Computed values

Na₃AlGeSe (010) surface (space group No. 46), 13.8 Å film / PBEsol+D3(BJ) (remark: doubtful: it includes the strain energy of another functional's geometry) / surface energy 0.51 J/m2